First-principles data

| formula | symmetry | case | functional | remark | result | expt. |
|---|---|---|---|---|---|---|
| NbV | P4/nmm | - | PBEsol | - | resistivity–mean free path product in the basal plane 4.319 10⁻¹⁶ Ω m²; product of resistivity and electron mean free path along the c direction 4.956 10⁻¹⁶ Ω m² | - |
| InZnTlCl$_6$ | P312 | - | r2SCAN | doubtful | effective mass of electrons 0.77 m0 | - |
| IrWO$_4$ | Cmmm | - | HSE06 | without LO-TO splitting | highest optical phonon frequency at Γ 805 cm⁻¹ | - |
| ZnMgSr$_2$N | P4/mmm | - | HSE06 | - | formation energy per atom -0.27 eV/atom | - |
| H4SnNI3 | R3 | - | PBEsol | - | volume 25.7 Å³ per atom | - |
| TiScBa$_2$O$_6$ | Fm$\bar{3}$m | - | HISS | - | calculated band gap E$_g$ 0.00 eV | - |
| ordered Mg$_{0.25}$Cd$_{0.25}$Zn$_{0.5}$Se | Pmm2 | - | r2SCAN | - | volume 25.0 Å³ per atom | - |
| Sc2IrCu | Fm-3m | - | HSE06 | - | calculated band gap E$_g$ 0.00 eV | - |
| Rb2NaMgF6 | Fm-3m | - | vdW-DF-cx | without LO-TO splitting | highest optical phonon frequency at Γ 430 cm⁻¹ | - |
| orthorhombic SnS | Pnma | - | HISS | - | calculated minimum direct band gap 1.958 eV | smallest direct gap = 1.3 eV (orthorhombic) |
| Hg$_2$ZnAu$_6$Pt$_3$ | Cmm2 | -1% biaxial strain in the (100) plane | r2SCAN | without LO-TO splitting | highest optical phonon frequency at Γ 168 cm⁻¹ | - |
| CdK$_4$As$_2$ | R$\bar{3}$m | - | r2SCAN | - | calculated band gap E$_g$ 0.98 eV | - |
| ordered Ge$_{0.2}$Si$_{0.8}$C | I$\bar{4}$m2 | - | r2SCAN | - | ρ$_{calc}$ 3.827 g/cm3; average nearest-neighbour interatomic distance 1.897 Å; lattice constant a 3.110 Å; c-axis length 21.98 Å; average distance from the Ge site to its 4 nearest neighbors 1.956 Å | - |
| Ru$_3$As$_7$P$_5$ | P1 | +3% uniaxial strain along [010] | PBEsol | doubtful | mean electronic dielectric constant ε$_∞$ 21.33; orientationally averaged refractive index in the long-wavelength limit 4.619 | - |
| Zn$_3$Hg$_3$S$_5$Se | P3m1 | - | PET-OMAD-S (machine-learned potential) | without LO-TO splitting | highest optical phonon frequency at Γ 325 cm⁻¹ | - |
| Ge2Sn3S7Se3 | P3m1 | - | r²SCAN+D3(BJ) | - | calculated band gap E$_g$ 0.42 eV | - |
| AlGaSe5 | I-4 | - | LDA+SOC | doubtful | hole effective mass (harmonic mean over directions) 0.516 m0 | - |
| TaLaBa$_2$O$_6$ | C2/m | -2% biaxial strain in the (001) plane | r2SCAN | - | maximum first-shell bond length around oxygen 2.001 Å; strain component in the direction normal to (001) 2.070 % | - |
| GeGa$_2$O$_4$ | Ama2 | - | r²SCAN+rVV10 | - | formation energy per atom -1.79 eV/atom | - |
| CuSr$_2$O$_4$ | I4/mmm | - | r²SCAN+rVV10 | - | volume 12.8 Å³ per atom | - |
| Au3Si | Pmm2 | - | HSE06 | - | calculated band gap E$_g$ 0.00 eV | - |
| ordered BeCdS$_{0.5}$Te$_{1.5}$ | Pmm2 | - | HSE06 | - | formation energy per atom -0.54 eV/atom | - |
| ordered In$_{0.4}$Ga$_{0.6}$P$_{0.8}$Sb$_{0.2}$ | R3m | - | HSE06 | - | volume 24.2 Å³ per atom | - |
| ordered Ga$_{0.75}$Al$_{0.25}$P$_{0.25}$As$_{0.75}$ | P3m1 | - | HSE06 | without LO-TO splitting | highest optical phonon frequency at Γ 386 cm⁻¹ | - |